According to r2SCAN, an O vacancy with added NH near the interface of amorphous HfO2 on amorphous InGa3Zn2O8 (0.7 Å into the amorphous InGa3Zn2O8 from interface 1) (remark: one site in one model; the glass itself may hold the carrier; the passivant doesn't stay bonded at the defect; includes a wider rearrangement of the stack; the same calculation in HSE06 missed its lab check) has a trap energy E_T − E_V for the +5/0 transition, with respect to the a-InGa3Zn2O8 valence band of 1.35 eV.
At the LC-ωPBE-D3(BJ)/SMD//B3LYP-D4 level, H3PO4-assisted hydrolysis of the Ge-H bond in GeH2(SiH3)-H, a SiGe cluster model, in water (3 additional explicit water molecules, 1 M etchant, direct pathway without adduct formation) (remark: this method missed its lab check) shows a reactant-complex free energy at 25 °C, referenced to the free reactants of 25.0 kJ mol⁻¹, a relative Gibbs free energy of the TS for Ge–O formation, Ge–H cleavage and 2 H transfers at 25 °C (separated reactants = 0) of 157.6 kJ mol⁻¹ and a G_rel of the product complex (25 °C, reference: infinitely separated reactants) of 34.0 kJ mol⁻¹.
According to r2SCAN-D4/SMD//B3LYP-D4 with no outer waters, the aqueous conversion of [Y(C4H3O6)(H2O)6] (capped square antiprismatic, singlet, ligand bound by 1 alcohol O and 2 carboxyl O, protonated at alcohol O) to [Y(C4H3O6)(H2O)5] (dodecahedral, singlet, ligand bound by 1 alcohol O and 2 carboxyl O, protonated at alcohol O) (balanced by liquid water; ligand, in any protonation state: L-tartrate) (remark: not checked against measurements) has a standard Gibbs free energy change at 25 °C of -7.5 kJ mol⁻¹.
At the HSE06 on r2SCAN geometries level, a Ga atom (bonded to 4 O; 3.63 Å from the defect) at interstitial H (charge -1; as H on metal; nearest metals Zn at 1.6 Å, Zn at 1.7 Å, Zn at 2.9 Å, Zn at 3.1 Å and Ga at 3.2 Å) in amorphous gallium zinc oxide with an atomic Ga:Zn ratio of 1:2 (remark: such values missed their lab check; a learned potential made the glass; usually not the lowest form at this charge) shows a quadrupole interaction constant C_Q of the ⁷¹Ga nucleus of 5.8 MHz.
At the optB88-vdW//rev-vdW-DF2 level, CH3CHI on MeCp-covered Ru(0001) (MeCp coverage 1.9 nm⁻²) (1.59 nm² of surface per periodic cell) (remark: the same calculation in rev-vdW-DF2 missed its lab check on clean surfaces; an adsorbed state may be short-lived; the clean surface's cell may differ in width) shows a change in adsorption energy relative to the clean surface (positive = weaker binding) of -0.01 eV.
At the optB88-vdW//rev-vdW-DF2 level, HCN adsorbed on the (10-11) facet of Ni2Al3 with Al as the terminating layer (remark: the same calculation in rev-vdW-DF2 missed its lab check on binding energies) shows a harmonic Gibbs free energy of adsorption at 10 Pa and 200 °C of -1.27 eV, a harmonic Gibbs free energy of adsorption at 10 Pa and 300 °C of -1.01 eV and a harmonic Gibbs free energy of adsorption at 10 Pa and 400 °C of -0.75 eV.
At the PBEsol on HSE06 geometries level, a vanadium atom occupying a Ge lattice site in argutite (GeO2) (charge 0, spin 1/2, about D2h symmetry, nucleus: Ge with 6 O at 1.87 to 1.92 Å, 2.89 Å from the atom with the most spin, mean of 2 alike) (remark: the isotropic part lacks core polarization) shows a ⁷³Ge Fermi contact hyperfine interaction of -46.4 MHz and a ⁷³Ge anisotropic hf coupling A_aniso (A∥ = A_iso + 2A_aniso) of -0.52 MHz.
According to PBEsol on HSE06 geometries, the Al_Ga-Mg_Ga associate in GaN (charge 0, spin 1/2, about C1 symmetry, nucleus: Al with 4 N at 1.85 to 1.91 Å, part of the defect, 3.8 Å from the atom with the most spin) (remark: may not be the lowest state of this charge; not fully relaxed; the cell is far too small for this state; not a gapped ground state in this method) has an aluminum-27 nuclear quadrupole coupling eQV_zz/h of -3.63 MHz and a spin-up minus spin-down electron count in the atom's Voronoi cell of 0.001 electrons.
According to rev-vdW-DF2, the band of the rock of CH3 bonded to N (the 3rd highest in wavenumber of 4 such; one mode per cell) at the reacting site before the step NMe2* → MeN=CH2* + H* (earlier: NMe2 is adsorbed alone) on bare Mo(110) (1.1 nm² cell) (remark: not checked against measurements) has an IR intensity per cell with the field normal to the surface of 0.0 km/mol.
At the r2SCAN level, the C_O-C_O associate in alpha-Al2O3 (charge 0, C1 symmetry, local vibrational mode: the only one, mainly a stretch of C-C) (remark: its lab check passed, but had no case like this) shows a harmonic wavenumber ν̃ of 1183 cm^-1 and a wavenumber ν̃ in the harmonic approximation with both defect C atoms labelled with C-13 instead of C-12 of 1137 cm^-1.
According to optB88-vdW//rev-vdW-DF2, the reaction cyclo[C(CH3)CH2CH2CHCH]* → MeCpH* + H* on Si-terminated HfSi(210) (axes b < c < a) (MeCpH: 1-methylcyclopentadiene) (remark: the same calculation in rev-vdW-DF2 missed its lab check) has an energy barrier for the surface reaction from the adsorbed initial state of 0.58 eV.
At the r2SCAN level, Pd_Ti in rutile TiO2 (net magnetization 0 μB (q = 0), 1 μB (q = -1)) (remark: depends on the cell's size; this method missed its lab check) shows a (-/0) thermodynamic transition level above the valence band edge of 1.28 eV and a (-/0) thermodynamic transition level below the conduction band edge of 0.94 eV.
At the r2SCAN+rVV10//rev-vdW-DF2 level, the dissociation of adsorbed N2O into adsorbed N2 and O on O-precovered Rh(111) (9.9 O atoms per nm²) (1.01 nm² of surface per periodic cell) (remark: the same calculation in rev-vdW-DF2 missed its lab check on clean surfaces' barriers; the barrier may be far too high, as the path may not begin at the reactant's lowest pose; the layer rearranges into a higher form than its reference, and a lower one may exist; the search may have missed a lower arrangement of the layer; the slab's lower magnetic state isn't used; it binds differently on the clean surface) shows a change in apparent activation energy relative to the clean surface, both measured from the gas phase of 1.31 eV.
According to detailed balance with unit sticking on optB88-vdW//rev-vdW-DF2, the adsorption system BH2OC(CH3)(CHC(CH3)(O)) on iridium (100) (remark: the same calculation in rev-vdW-DF2 missed its lab check on binding energies; a bond is so stretched that an adsorbate may be little more than its pieces; a lower, chelated state may have been missed; some starts fell apart, so it may be short-lived) has a log10 of the rate constant for desorption in s⁻¹ at 200 °C of -4.6, a log10 of the rate constant for desorption in s⁻¹ at 300 °C of -0.4 and a log10 of the rate constant for desorption in s⁻¹ at 400 °C of 2.4.
According to r2SCAN ΔSCF on r2SCAN+rVV10 geometries, an F atom (bonded to N, and to Hf of the surface) of intact adsorbed NF3 on pristine monoclinic HfO2(001) (surface concentration Γ = 0.95 nm⁻²) (remark: its lab check passed, but had no case like this; the surface is metastable, as it has a lower form; at best metastable, as a reacted form is lower; less sure, as electrons probably drifted into a level that the hole pulls down) has a F 1s binding energy (referenced to the vacuum level of the adsorbate-free surface, calibrated to one measured line) of 693.01 eV.
At the RPBE ΔSCF on r2SCAN+rVV10 geometries level, a surface Ta atom (bonded to 5 N, and to S of the adsorbate; 0.6 Å below the adsorbate-free surface's top heavy atom) beside intact adsorbed MeSH on TaN(100) (cubic, clean, distorted) (surface concentration Γ = 0.65 nm⁻²) (remark: its lab check passed, but had no case like this; the thin slab distorts; the surface is metastable, as it has a lower form; the slab is probably too thin, so it may be 0.4 eV off; its calibration, in a metal, may not carry over) shows a Ta 4f7/2 core-level binding energy relative to E_F (calibrated against one experimental peak) of 23.75 eV.
According to PBEsol on r2SCAN geometries, a single Ru atom inserted into an amorphous SiCN:H network with 21 at.% H (mean over the most stable site of each cell) (remark: not checked against measurements; the glass is a bond-switching model; charge or spin leaves the guest in some cells; the guest binds to a flaw of the glass in some cells; this method may prefer other sites; inside a band) has a (2+/3+) thermodynamic transition level above the valence band edge of -1.13 eV.
According to HSE06, Ni_i in CuAu-ordered Ga0.5Al0.5As (alloy with an ordered atomic arrangement) (remark: a lower state may be missing; this method missed its lab check) has a highest stable charge state of 1 e and a lower limit of the stable charge states of 0.00 e.
According to r2SCAN+rVV10, the band of the antisymmetric Si-C stretch of CH3 bonded to Si (mixed with the rock of CH3 bonded to Si; skeletal bend at Si bonded to two C, N and O; one mode per cell) at the reacting site before the step O-H* + O-SiMe2(NMe2)* → (O)2SiMe2* + HNMe2 (earlier: SiMe2(NMe2)2 binds at O-H and loses NMe2 as HNMe2) on amorphous InGaZnO4 with 6.9 OH/nm² (cell covering 1.2 square nanometres) (remark: such values missed their lab check in r2SCAN+rVV10; one small patch, and a learned potential made the glass) has a band position (harmonic approximation) of 797 cm^-1.
At the HSE06 level, •C(C)_3 defect near the interface of SiO2 on diamond(111) (0.9 Å into the diamond from interface 1) (remark: one site in one model; this method failed its lab check on Si and SiC) shows a defect effective U parameter centered on charge state 0 of 3.20 eV.
At the r2SCAN level, an O atom (bonded to 3 In; 3.08 Å from the defect) at an O vacancy holding two H (charge +2; as one H on metal and a hydroxyl; the missing O was bonded to 3 In and 1 Zn; nearest metals Zn at 1.9 Å, In at 2.1 Å, In at 2.2 Å, Ga at 3.7 Å and In at 3.8 Å) in non-crystalline In–Ga–Zn oxide with [In]:[Ga]:[Zn] = 2:1:2 (remark: not checked against measurements; a learned potential made the glass; without the cell's charged background, about 0.2 eV higher per unit of positive charge; with the core hole its sign may differ) shows an O 1s binding energy shift without final-state effects, relative to the O average in the defect-free film of -0.46 eV and a defect-induced initial-state shift in the O 1s binding energy of the same atom of 0.13 eV.
According to r2SCAN+rVV10, the non-polar Pbcn phase of Hf0.75Zr0.25O2 with 6.25% of the cations replaced by Gd and 1.56% of the O sites vacant for charge compensation (fully relaxed, single Hf23Zr7Gd2O63 SQS) has an average effective coordination number of O of 2.9 and an average first-shell bond length of O of 2.087 Å.
According to rev-vdW-DF2, subsurface interstitial O under the Al/Ru-terminated RuAl(110) surface (1.3 O atoms/nm², most stable site up to 2.15 Å deep) (remark: this method missed its lab check on pure metals) has an absorption energy E_abs (O from gaseous H2O minus H2, negative values exothermic) of 1.22 eV and a relative energy (on-surface oxygen taken as zero) of 2.05 eV.
According to optB88-vdW//rev-vdW-DF2, CH3C(C)CH3* → CH3C(C)CH2* + H* on the Al-terminated D0₂₃ ZrAl3(110) surface (remark: not checked against measurements) has a reaction energy at infinite separation of the adsorbed species of 0.18 eV.
According to DD-r2SCAN, Fe_i in β-Si3N4 (most stable configuration of each charge state) (remark: not checked against measurements) has a defect relaxation volume for q = 0 of 1.5 Å^3.
According to one-shot HSE06 on r2SCAN+rVV10 orbitals and geometries, C2/m β-Ga2O3 as a free-standing (100) film of 6 cation layers (Miller-indexed on a 12.2 × 3.0 × 5.8 Å cell, 2×1 surface supercell, no adsorbates, 1 Sc replacing Ga per 35 Å² cell in the outermost cation layer) (remark: not checked against measurements) has a solution energy (taking up bixbyite Sc2O3 and giving off β-Ga2O3) of 0.073 eV per Sc.
At the rev-vdW-DF2 level, the band of the rock of CH2 bonded to C and Zn (mixed with the motion of the slab's own bonds; one mode per cell) at the reacting site after the step O-SiMe3* + ZnEt2 → O-ZnEt* + SiMe3Et (earlier: SiMe3(NMe2) binds at O-H and loses NMe2 as HNMe2) on α-cristobalite SiO2(101) slab bearing 4.9 single silanols (≡Si-OH) per square nanometer of surface (cell covering 1.6 square nanometres) (remark: not checked against measurements; the product may have lower forms; less sure, as it couples to atoms that were held) shows an IR intensity per cell with the field normal to the surface of 2.9 km/mol.
At the ωB97M-V/SMD//B3LYP-D4 level, Ge-O bond cleavage in Ge(OH)3-OGe(OH)3 by (COOH)2(aq), with Ge(OH)3-OGe(OH)3 as a model cluster for GeO2 (3 extra explicit H2O, [etchant] = 1 M, associative alternative to the lowest pathway found) (remark: this method missed its lab check) shows a Gibbs free energy barrier at 25 °C (largest rise from the reactants or any preceding minimum) of 54.0 kJ mol⁻¹.
According to r2SCAN, Er_Al in Al7BN8 (Cm) (ordered alloy, Wyckoff position 4b, coordinated by 4 N at an average distance of 1.90 Å) (remark: this charge state isn't settled) has a nearest-neighbor Er-N distance (charge state +3) of 2.13 Å, an Er dopant offset from the lattice site at q = +3 of 0.33 Å, a nearest-neighbor Er-N distance (charge state -2) of 2.16 Å and an Er dopant offset from the lattice site at q = -2 of 0.17 Å.
According to r2SCAN, cubic SrTiO3 (Pm-3m) with a 3.7% Ge fraction on the Ti sublattice (6.2×10²⁰ cm⁻³) (periodic array of neutral dopants, at the undoped r2SCAN lattice, site symmetry m-3m) (remark: not checked against measurements) has an avg. NN bond length at the Ge atom of 1.911 Å, a Ge displacement from the substitutional site of 0.00 Å and a mean NN distance d_NN of the replaced atom (undoped host) of 1.953 Å.
At the PBEsol at r2SCAN's lattice level, Zr on Sc's site next to interstitial H in cubic Sc2O3 (Ia-3) (charge 0, C1 symmetry, local vibrational mode: the highest of 3) shows a harmonic frequency calculated in the 80-atom host supercell with one k-point of 1360 cm^-1.
At the DD-PBE0 on HSE06 geometries level, Hg on Ga's site in beta-Ga2O3 (C2/m) (charge 0, spin 1/2, on the Ga site with 6 O at a mean 2.00 Å, about C1 symmetry, nucleus: Ga with 6 O at 1.92 to 2.10 Å, 3.19 Å from the atom with the most spin) (remark: the isotropic part lacks core polarization) shows an A_iso(⁶⁹Ga) of -30.4 MHz and an axial hyperfine coupling constant b of ⁶⁹Ga (with A∥ = a + 2b) of -0.17 MHz.